Calculated properties

DFT-r2SCAN run on Li8Th3ZrTe12 (C2), (100) surface finished: E_surf = 0.59 J m-2
DFT-r2SCAN run on Cd2Fe3B (P4_132, no. 213), (110) slab (remark: perhaps lowered by a distortion) finished: E_surf = 0.97 J m-2
DFT-r2SCAN run on PdZr5Ge2 (Cmcm, no. 63), (130) slab finished: E_surf = 1.82 J m-2
DFT-r2SCAN run on Zr7In2N8 (P-6m2, no. 187), (0001) slab finished: E_surf = 0.26 J m-2
DFT-r2SCAN run on GaCsSe2-mC64, (110) slab finished: E_surf = 0.29 J m-2
DFT-r2SCAN run on Hf2HgYN2 (P6_3/mmc, no. 194), (10-11) slab finished: E_surf = 1.72 J m-2
DFT-r2SCAN run on Sc2ZnSe4 spinel, (100) slab (remark: may be polar) finished: E_surf = 0.64 J m-2
DFT-r2SCAN run on InAlS3 (P61), (10-10) surface finished: E_surf = 0.53 J m-2
DFT-r2SCAN run on PtTiB (P-3m1, no. 164), (0001) slab finished: E_surf = 1.03 J m-2
DFT-r2SCAN run on chalcopyrite lithium aluminum telluride, (110) slab finished: E_surf = 0.39 J m-2
DFT-r2SCAN run on Ti3La2O9 (I23, no. 197), (301) slab finished: E_surf = 0.90 J m-2
DFT-r2SCAN run on CdAg3O4 (Pm-3n, no. 223), (211) slab (remark: perhaps lowered by a distortion) finished: E_surf = 0.86 J m-2
DFT-r2SCAN run on Sn5Ga3Co8Ta8Li3 (R3m, no. 160), (10-11) slab, spin-unpolarized (remark: may be polar) finished: E_surf = 2.06 J m-2
DFT-r2SCAN run on Ti6N5 (P6_3/mcm, no. 193), (11-21) slab finished: E_surf = 2.22 J m-2
DFT-r2SCAN run on CaLaCu4 (P6/mmm), (10-13) surface finished: E_surf = 0.96 J m-2
DFT-r2SCAN run on AlCoF6 (Fm-3m, no. 225), (100) slab finished: E_surf = 0.94 J m-2
DFT-r2SCAN run on AgNaCl2 (R-3m, no. 166), (10-11) slab finished: E_surf = 0.31 J m-2
DFT-r2SCAN run on TiW3C4 (R-3m), (10-14) surface finished: E_surf = 2.74 J m-2
DFT-r2SCAN run on Ta2MgC3 (C2/m, no. 12), (10-1) slab finished: E_surf = 1.41 J m-2
DFT-r2SCAN run on LiMg2RhF8 (P-421m), (001) surface finished: E_surf = 0.68 J m-2
DFT-r2SCAN run on Hf2MgCaO6 (P4_2/nmc, no. 137), (100) slab finished: E_surf = 1.45 J m-2
r²SCAN+rVV10 run on HfZrO4 (HZO) (P-4m2, no. 115), (103) slab finished: E_surf = 1.71 J m-2
DFT-r2SCAN run on GaHg2AgSe4 (I-4, no. 82), (001) slab finished: E_surf = 0.36 J m-2
DFT-r2SCAN run on Sn2Pd2Ir2Hf4SbAs (R3m, no. 160), (10-17) slab (remark: may be polar) finished: E_surf = 1.89 J m-2